Computed values

| Compound | Space group | Case | Theory | Electron affinity [eV] |
|---|---|---|---|---|
| CaMn₂As₂ | P3̄m1 | (101̄1) facet, Mn-terminated, with As beneath, from the bulk band edges | DFT-HSE06 | 2.64 |
| Ba₂(NO₃)(OH)₃ | P6̄2m | (202̄1) facet, terminated by a half layer of OH, with O beneath, from the bulk band edges | DFT-r2SCAN | 2.51 |
| ordered Ga₀.₇₅Al₀.₂₅P | I4̄2m | (001) facet, terminated by a half layer of Ga, with 2 P beneath, from the bulk band edges | DFT-r2SCAN | 3.34 |
| Y₄Zr₃O₁₂ | P1̄ | (031) facet, ZrO₂-terminated, with Y₄ZrO₈ beneath, from the bulk band edges | DFT-HSE06 | 0.62 |
| ordered MgSe₀.₈S₀.₂ | Immm | (001) facet, terminated by a half layer of MgSe, with Se beneath, from the bulk band edges | DFT-r2SCAN | 2.84 |
| Ag₂Cu₂TeO₆ | C2/m | (110) facet, Cu-terminated, with 2 O beneath, from the bulk band edges | DFT-HSE06 | 4.05 |
| c-BP | - | (110) facet, BP-terminated, with BP beneath, from the bulk band edges | DFT-HSE06 | 4.03 |
| trirutile CoTa₂O₆ | - | (100) facet, terminated by 3 O, with CoTa₂ beneath, from the bulk band edges | r2SCAN+U | 4.95 |